Computed values

- PdAu$_3$In [C2/c], mercury at the indium position, site fraction 1/6: r²SCAN energy of substitution 0.9 eV
- La5Pt2 [C2/c], (001) surface, 7.2 Å film: r²SCAN surface energy γ 0.9 J/m²